Simulation summary

PbZrO3 (space group P4mm) | DFT (PBEsol) | lowest zone-centre optic mode frequency (negative when imaginary): -57.09 cm^-1
AlMoOs$_{2}$ (space group Fm$\bar{3}$m) | DFT (LDA) | lowest zone-centre optic mode frequency (negative when imaginary): 179.7 cm^-1
LaNbO$_{7}$Ti$_{2}$ (space group Cmcm) | MACE-MPA-0 (machine-learned potential) | lowest zone-centre optic mode frequency (negative when imaginary): -132.1 cm^-1
ordered Si$_{0.5}$Ge$_{0.5}$ (space group P3m1), -1% uniaxial strain parallel to [1$\bar{1}$00] | PET-OMAD-S (machine-learned potential) | lowest zone-centre optic mode frequency (negative when imaginary): 59.27 cm^-1